First-principles data

r2SCAN run on Cu₃CoCrSe₄ (P4̄2m) finished: density = 5.80 g/cm³, energy above competing phases = 167 meV/atom, cohesive energy = 3.58 eV/atom, states at Fermi level = 0.44 per eV per atom
PBEsol run on SrTiF₆ (R3̄m) finished: density = 4.03 g/cm³
r2SCAN run on Cs4BSe2I3 (C2/m) finished: density = 3.40 g/cm³, energy above competing phases = 56 meV/atom, cohesive energy = 3.11 eV/atom
r2SCAN+rVV10 run on Cs₂Sr₄I₉ (P1̄) finished: density = 4.47 g/cm³, energy above competing phases = 41 meV/atom, cohesive energy = 3.30 eV/atom